1. diamond cubic Si in Fd-3m, As on Si's site next to Sb on Si's site, net spin 1 μB at charge +1 and 0 μB at charge 0: DD-r2SCAN (remark: it has rearranged away from the named sites; the pair isn't bound at some charges; such values missed their lab check) optical ionization energy (vertical) for electron detrapping from charge 0 0.98 eV, vertical transition energy for radiative hole capture, initial charge state 0 0.17 eV
2. ZrSiO₄ in I4₁/amd, #141, titanium interstitial defect, chemical potentials referenced to the elemental phases: HSE (remark: a lower state may be missing; a hybrid suits this metal reservoir poorly; not checked against measurements) defect formation energy E^f for a mid-gap Fermi level 0.55 eV, energetically most favorable charge state, Fermi level halfway between VBM and CBM 3 e, ΔEf(q = +4) with the Fermi energy at the VBM -11.17 eV, ΔEf(q = +3) with the Fermi energy at the VBM -9.14 eV, ΔEf(q = +2) with the Fermi energy at the VBM -5.78 eV, ΔEf(q = +1) with the Fermi energy at the VBM -1.21 eV
3. amorphous In-Ga oxide (In:Ga = 1:5), Ga atom (bonded to 4 O; to 5 O without the defect; 3.69 Å from the defect) at an O vacancy (charge +2; the missing O was bonded to 1 In and 2 Ga; nearest metals Ga at 2.5 Å, In at 2.7 Å, In at 3.4 Å, Ga at 3.6 Å and Ga at 3.7 Å): r²SCAN (remark: such values missed their lab check; a learned potential made the glass; includes a lasting rearrangement of the glass) nuclear quadrupole coupling constant C_Q of ⁷¹Ga -26.4 MHz, quadrupolar asymmetry parameter ηQ 0.80
4. clean Mo(100) surface after addition of 10.1 N/nm², recoil ejection of N from the surface, one trajectory with 7.976 eV imparted along the outward normal to the topmost atom, N, held to the surface by 5 N-Mo bonds, 0.79 nm² surface cell at 0 K: r2SCAN molecular dynamics N rise (t = 93.42 fs) 3.51 Å
5. baddeleyite (ZrO₂), calcium on the zirconium site next to a hydrogen interstitial defect, lowest formation energy configuration for each q: r²SCAN (remark: not checked against measurements) relaxation volume in charge state -1 with the Fermi level at the valence band maximum 8.8 Å^3, relaxation volume in charge state -1 with the Fermi level at the conduction band minimum 8.7 Å^3, strain derivative of the defect formation energy, dE_f/dε, for biaxial tension in the (001) plane, q = -1, EF at the VBM -162 meV/%, ∂E_form/∂ε for [100] uniaxial loading with free lateral relaxation, tensile strain positive, charge -1, Fermi energy at the VBM -105 meV/%
6. exchange reaction Zr(CH₃)₂Cl₂(g) + Al(CH₃)₃(g) → Zr(CH₃)₃Cl(g) + Al(CH₃)₂Cl(g): ωB97X-D3(BJ) Zr–C internuclear separation for the new bond in the first-listed product 2.20 Å, Mayer bond order of the new Zr-C bond in the first product 1.03, Hirshfeld partial charge on the Zr atom of the first product 0.73 e, Al-Cl bond length in the second product (bond formed by the reaction) 2.11 Å, Mayer bond order of the new Al-Cl bond in the second product 1.14, Hirshfeld charge at the Al center of the second product 0.58 e
7. the reaction Ta(CH3)3Cl2* → Ta(CH3)2Cl2* + CH3* on Si-terminated TaSi2(10-12) precovered with 7.9 Cl per nm², 1.53 nm² cell: rev-vdW-DF2 (remark: this method missed its lab check on clean surfaces' barriers; the surface itself rearranges; the layer rearranges into a lower form than its reference; counts from the reactant's rearranged layer; the top may be too high, as its layer is in a higher form than the reactant's; may include a further rebuilding of the surface; DFT didn't follow the whole path) Ea from the adsorbed reactant 0.91 eV
8. AlN(101̄0) (clean surface), C atom (in C6H14N; bonded to 3 H and C; C-C 1.54 Å; one of 2 alike) of the adsorbed product of the step SiH3(NiPr2) → SiH3* + NiPr2*, adsorbed at an areal density of 1.08/nm²: HSE06 ΔSCF on r2SCAN+rVV10 geometries (remark: not checked against measurements; the product may have lower forms) C 1s core-electron binding energy shift (ΔCEBE) relative to C bound to 3 H and C in an isolated SiH₃(NiPr₂) molecule -0.51 eV